Simulation summary

Cd₂GeSe₄ (#82) by r2SCAN+rVV10 → density 5.51 g/cm³, energy above competing phases -4 meV/atom, cohesive energy 3.06 eV/atom
Hf3ZrN (Cm), dilute Mo solute by DFT (r2SCAN) → heat of solution of Mo 1.13 eV, heat of solution of Mo at saturation 1.36 eV, change of volume by one atom of Mo -8.3 Å³
ordered CdAlSbTe₀.₈₇₅Se₀.₁₂₅ (#1) by HSEsol → net magnetic moment 0.00 μB/atom
chalcopyrite LiInTe2 (I-42d) by r2SCAN+rVV10 → bulk modulus 28 GPa
Cd₃Co₂Tm₄ (#10) by DFT (r2SCAN) → volume 21.7 Å³/atom
GaCu₃O₆ (#12) by DFT (r2SCAN) → volume 11.1 Å³/atom
HgCd2Se3 (Cc), Se on Hg's site by the study of a defect in DD-RSH-CAM (with r2SCAN+rVV10's lattice and size correction) → defect's donor level by DD-RSH-CAM, below the conduction-band bottom 0.74 eV, defect's deepest level by DD-RSH-CAM, from the nearer band edge 0.53 eV
1T-PdTe₂ by DFT (r2SCAN) → net magnetic moment 0.00 μB/atom
Cu₄Ba₃Sb₄ (#12), (311) face by DFT (r2SCAN) → work function 3.34 eV
La₄Sb₃S (#13) by DFT (r2SCAN) → density 6.02 g/cm³, energy above competing phases 29 meV/atom, cohesive energy 5.02 eV/atom, states at Fermi level 0.32 per eV per atom
AgZn2AlSe4 (I-42m), (102) surface by the study of adsorption in HSE06+D4 (starting from r2SCAN's structures) → adsorption energy of CO by HSE06+D4 -0.66 eV
ScAsTe (#62) by DFT (r2SCAN) → formation energy -1.08 eV/atom
InNaTe₂ (#140) by r2SCAN+rVV10 → density 5.28 g/cm³, energy above competing phases -18 meV/atom, cohesive energy 2.91 eV/atom
CaS₂C₂N₂ (#15), phosphorus on the sulfur site by the study of a defect (r2SCAN+rVV10, against HSE06's band edges) → defect's formation energy in mid-gap, under the growth that favours it 3.36 eV
alpha-TiNBr (#59) by r2SCAN+rVV10 → bulk modulus 49 GPa
IrZr₂ (#140) by DFT (r2SCAN) → elongation of the equilibrium shape 1.04, flatness of the equilibrium shape 1, share of the equilibrium shape on its main form of face 35 %, mean surface energy of the equilibrium shape 1.91 J/m², formation energy of a 5 nm particle -0.431 eV per atom, sphericity of the equilibrium shape 0.97